Calculated properties

Q: What does r²SCAN+rVV10 give for the indium aluminum tin nitride InAlSn3N4 [#7]?
A: The volume per atom is 15.7 Å3/atom.

Q: What does DFT-r2SCAN give for Ba2C3 [C2/m]?
A: The volume per atom is 20.8 Å3/atom.

Q: What does r²SCAN+rVV10 give for the tin selenide Sn3Se5 [#187]?
A: The volume per atom is 25.9 Å3/atom.

Q: What does DFT-r2SCAN give for the cobalt vanadium tungsten telluride CoV3W2Te12 [#156]?
A: The volume per atom is 26.6 Å3/atom.